1. single gas-phase pair of neutral C and Kr atoms, lowest-energy state found, separate α and β spatial orbitals: scalar-relativistic r2SCAN expectation value of S² at a separation of 0.125 Å 2.01, expectation value of S² at a separation of 0.15 Å 2.00, expectation value of S² at a separation of 0.2 Å 0.00, expectation value of S² at a separation of 0.25 Å 0.00, expectation value of S² at a separation of 0.3 Å 2.00, expectation value of S² at a separation of 0.35 Å 6.00
2. single gas-phase pair of neutral Ne and Bi atoms, lowest-energy state found, separate α and β spatial orbitals: scalar-relativistic r2SCAN expectation value of S² at a separation of 1.2 Å 0.76, expectation value of S² at a separation of 1.3 Å 0.76, expectation value of S² at a separation of 1.4 Å 0.76, expectation value of S² at a separation of 1.5 Å 0.75, expectation value of S² at a separation of 1.6 Å 0.75, expectation value of S² at a separation of 1.8 Å 0.75
3. an isolated pair of neutral Ge and Se atoms, lowest electronic state found, spin-unrestricted: scalar-relativistic r2SCAN expectation value of S² at a separation of 1.2 Å 0.00, expectation value of S² at a separation of 1.3 Å 0.00, expectation value of S² at a separation of 1.4 Å 0.00, expectation value of S² at a separation of 1.5 Å 0.00, expectation value of S² at a separation of 1.6 Å 0.00, expectation value of S² at a separation of 1.8 Å 0.00
4. single gas-phase pair of neutral Be and Sn atoms, lowest-energy state found, separate α and β spatial orbitals: scalar-relativistic r2SCAN expectation value of S² at a separation of 0.9 Å 2.01, expectation value of S² at a separation of 1 Å 2.01, expectation value of S² at a separation of 1.1 Å 2.01, expectation value of S² at a separation of 1.2 Å 2.01, expectation value of S² at a separation of 1.3 Å 2.02, expectation value of S² at a separation of 1.4 Å 2.02
5. single gas-phase pair of neutral Ti and Fe atoms, lowest-energy state found, separate α and β spatial orbitals: scalar-relativistic r2SCAN expectation value of S² at a separation of 1.1 Å 0.00, expectation value of S² at a separation of 1.2 Å 0.00, expectation value of S² at a separation of 1.3 Å 0.11, expectation value of S² at a separation of 1.4 Å 0.10, expectation value of S² at a separation of 1.5 Å 0.07
6. an isolated pair of neutral Sn and Cs atoms, lowest electronic state found, spin-unrestricted: scalar-relativistic r2SCAN expectation value of S² at a separation of 2.4 Å 0.76, expectation value of S² at a separation of 2.6 Å 3.75, expectation value of S² at a separation of 2.8 Å 3.75, expectation value of S² at a separation of 3 Å 3.75
7. homonuclear pair of neutral xenon atoms in isolation, lowest-energy state found, separate α and β spatial orbitals: scalar-relativistic r2SCAN expectation value of S² at a separation of 3.75 Å 0.00, expectation value of S² at a separation of 4 Å 0.00
8. single gas-phase pair of neutral Sn and Te atoms, lowest-energy state found, separate α and β spatial orbitals: scalar-relativistic r2SCAN expectation value of S² at a separation of 0.35 Å 0.00, expectation value of S² at a separation of 0.4 Å 0.00, expectation value of S² at a separation of 0.45 Å 0.00, expectation value of S² at a separation of 0.5 Å 0.00, expectation value of S² at a separation of 0.6 Å 2.86, expectation value of S² at a separation of 0.7 Å 6.01
9. single gas-phase pair of neutral Kr and Re atoms, lowest-energy state found, separate α and β spatial orbitals: scalar-relativistic r2SCAN expectation value of S² at a separation of 0.35 Å 0.77, expectation value of S² at a separation of 0.4 Å 0.77, expectation value of S² at a separation of 0.45 Å 0.77, expectation value of S² at a separation of 0.5 Å 0.77, expectation value of S² at a separation of 0.6 Å 0.76, expectation value of S² at a separation of 0.7 Å 0.76
10. single gas-phase pair of neutral Na and Hf atoms, lowest-energy state found, separate α and β spatial orbitals: scalar-relativistic r2SCAN expectation value of S² at a separation of 2 Å 3.80, expectation value of S² at a separation of 2.2 Å 3.81, expectation value of S² at a separation of 2.4 Å 3.81, expectation value of S² at a separation of 2.6 Å 3.89, expectation value of S² at a separation of 2.8 Å 3.89
11. single gas-phase pair of neutral Ni and Sr atoms, lowest-energy state found, separate α and β spatial orbitals: scalar-relativistic r2SCAN expectation value of S² at a separation of 0.25 Å 0.00, expectation value of S² at a separation of 0.3 Å 2.01, expectation value of S² at a separation of 0.35 Å 2.01, expectation value of S² at a separation of 0.4 Å 2.02, expectation value of S² at a separation of 0.45 Å 2.01, expectation value of S² at a separation of 0.5 Å 2.03
12. single gas-phase pair of neutral Fe and Nb atoms, lowest-energy state found, separate α and β spatial orbitals: scalar-relativistic r2SCAN expectation value of S² at a separation of 1.2 Å 1.03, expectation value of S² at a separation of 1.3 Å 0.79, expectation value of S² at a separation of 1.4 Å 1.01, expectation value of S² at a separation of 1.5 Å 0.96, expectation value of S² at a separation of 1.6 Å 0.92, expectation value of S² at a separation of 1.8 Å 1.87
13. an isolated pair of neutral Zr and I atoms, lowest electronic state found, spin-unrestricted: scalar-relativistic r2SCAN expectation value of S² at a separation of 1.4 Å 3.77, expectation value of S² at a separation of 1.5 Å 3.76, expectation value of S² at a separation of 1.6 Å 3.76, expectation value of S² at a separation of 1.8 Å 1.32, expectation value of S² at a separation of 2 Å 1.33, expectation value of S² at a separation of 2.2 Å 1.39
14. single gas-phase pair of neutral As and Bi atoms, lowest-energy state found, separate α and β spatial orbitals: scalar-relativistic r2SCAN expectation value of S² at a separation of 0.8 Å 0.00, expectation value of S² at a separation of 0.9 Å 0.00, expectation value of S² at a separation of 1 Å 0.00, expectation value of S² at a separation of 1.1 Å 0.00, expectation value of S² at a separation of 1.2 Å 0.00, expectation value of S² at a separation of 1.3 Å 0.00
15. single gas-phase pair of neutral Cu and Ge atoms, lowest-energy state found, separate α and β spatial orbitals: scalar-relativistic r2SCAN expectation value of S² at a separation of 1.2 Å 3.76, expectation value of S² at a separation of 1.3 Å 3.76, expectation value of S² at a separation of 1.4 Å 3.76, expectation value of S² at a separation of 1.5 Å 0.76, expectation value of S² at a separation of 1.6 Å 0.76, expectation value of S² at a separation of 1.8 Å 0.76
16. single gas-phase pair of neutral Ni and Sn atoms, lowest-energy state found, separate α and β spatial orbitals: scalar-relativistic r2SCAN expectation value of S² at a separation of 0.7 Å 2.01, expectation value of S² at a separation of 0.8 Å 2.01, expectation value of S² at a separation of 0.9 Å 2.01, expectation value of S² at a separation of 1 Å 2.02, expectation value of S² at a separation of 1.1 Å 2.06, expectation value of S² at a separation of 1.2 Å 2.07